Computed values

| Formula | Space group | System | Method | Result |
|---|---|---|---|---|
| W2MoTe6 | P-6m2 | - | r²SCAN | calculated E_g^dir 0.967 eV |
| Cd4SSe2Te | I-42m | - | PBEsol | Debye temperature derived from elastic moduli 182.8 K |
| Y₆Ga₃O₂ | No. 139 | - | r²SCAN | enthalpy of formation -1.6 eV atom⁻¹ |
| La6Sb3PSe2 | C2/m | on the lattice of La6As3PSe2 | r²SCAN | bulk elastic modulus 90 GPa |